Calculated properties

Pt$_2$BeGa$_2$ (P$\bar{3}$m1), (02$\bar{2}$1) face by PBEsol → surface energy 1.43 J/m²
La2(SO4)(SeO3)2 (C2/c) by r2SCAN → net moment 0.00 μB per atom
Al$_2$Zr$_3$O$_6$(BO$_3$)$_2$ (R$\bar{3}$) by r2SCAN → shear modulus 90 GPa, Young's modulus 230 GPa
CaTiTaVCo$_2$RuSb$_4$ (R3m) by PBEsol → volume 19.4 Å³ per atom
Cu$_6$TiGeTa$_6$O$_{22}$ (R$\bar{3}$) by r²SCAN+U → density 7.93 g/cm³, energy above competing phases 20 meV/atom
Al$_4$SiCN$_4$ (Cmc2$_1$) by HSE06 → computed least direct gap 4.59 eV, density 3.27 g/cm³, energy above competing phases 22 meV/atom
Ca$_2$RuPdH$_6$ (Fm$\bar{3}$m) by HSE06 → computed band gap 0.59 eV
PdSi$_2$O$_5$ (Pnma) by HSE06 → computed band gap 3.10 eV
CsYZnTe$_3$ (Cmcm), temperature: 300 by HSE06 → lattice thermal conductivity in its best direction at 300 K by the Boltzmann equation in HSE06 1.35 W/(m K), mean lattice thermal conductivity with one isotope of each element at 300 K by the Boltzmann equation in HSE06 0.83 W/(m K), share of the heat-carrying phonons' scattering that is by four-phonon collisions at 300 K by the Boltzmann equation in HSE06 17.5 %, free path beyond which half of the heat is carried at 300 K by the Boltzmann equation in HSE06 7.6 nm, lattice thermal conductivity along a at 300 K by the Boltzmann equation in HSE06 1.35 W/(m K), lattice thermal conductivity along b at 300 K by the Boltzmann equation in HSE06 0.31 W/(m K)
CsPbBi (C2221), (100) surface by r2SCAN → surface energy 0.17 J/m²
Tc$_7$Ir (P$\bar{6}$m2) by r2SCAN → reflectance at 58.4 nm by TDDFT 39.4 %, reflectance at 30.4 nm by TDDFT 0.67 %, depth of absorption at 58.4 nm by TDDFT 4.1 nm, depth of absorption at 30.4 nm by TDDFT 14.7 nm
Ti$_3$Se (I$\bar{4}$) by PBEsol → shear modulus 64 GPa, Young's modulus 167 GPa
LaY$_3$O$_6$ (Ia$\bar{3}$) by r²SCAN with the gap of HSE06, with independent particles → highest principal long-wave refractive index 1.91, energy of the single oscillator that stands for its dispersion 10.1 eV
SrAg$_2$GeS$_4$ (I$\bar{4}$2m) by r2SCAN → density 4.64 g/cm³, cohesive energy 3.78 eV/atom [experiment: density = 4.688 g/cm³ (tetragonal, calculated from X-ray cell)]
Ba$_5$O$_4$ (I4/mmm) by r²SCAN, from the optical spectrum → plasma energy of the free electrons 2.61 eV
Lu$_4$SiAsSe$_2$ (I$\bar{4}$m2), spin-orbit: if heavy by the bands' velocities (r²SCAN, with PBEsol's spin-orbit correction) → plasma energy in r2SCAN, with any correction for spin-orbit coupling 3.82 eV
LiC$_6$ (P6/mmm) by r²SCAN, from the Fermi surface → mean plasma frequency 5.89 eV [experiment: plasma energy = 5.5 eV (in the basal plane, optical reflectance)]
Pr$_2$Cu$_2$O$_5$ (Pbam), temperature: 300 by Boltzmann equation in r²SCAN+U → mean width of the phonons, as a share of their frequency, in r2SCAN+U at 300 K 3.4 %, share of the lattice thermal conductivity that is tunnelling between modes at 300 K by the Boltzmann equation in r2SCAN+U 23.78 %
ZnIn$_2$Se$_4$ (I$\bar{4}$) by r²SCAN+rVV10 → energy of formation -0.74 eV per atom
NaCaBr3Cl2 (Pnma) by r2SCAN → net moment 0.00 μB per atom
TmTh$_2$Pt$_2$AgSn$_3$ (P3m1) by HSEsol → energy of formation -1.05 eV per atom
MgB4 (Pnma) by a model fitted to full electron-phonon transport (PBEsol, on bands fitted to HSE06's) → peak power factor with electrons 24 μW/(cm K²)
GeSiS4 (I-4), wavelength: 248, thickness: 2000, diameter: 50, bias: 3, gap: HSE06, bands: semilocal by HSE06, with r²SCAN's spin-orbit correction → computed band gap in the photodiode 3.64 eV
LiGaSn2N4 (I-42m) by HSE06 → computed band gap 1.93 eV